[r²SCAN+rVV10] BiSc4Te3 in Cmmm: net magnetization = 0.0 μ_B/atom
[r²SCAN] Co4PrSrP4 in P4/mmm, tetragonal (remark: 4f moments left out; the magnetic order is undecided): net magnetization = 0.0 μ_B/atom
[DD-RSH-CAM with spin-orbit coupling] Ge2SeS2 in Cc, monoclinic: calculated bandgap energy = 2.6 eV
[r²SCAN+rVV10] PbS3 (1 0 2) in P2_1/m, monoclinic: γ_surf = 0.2 J/m2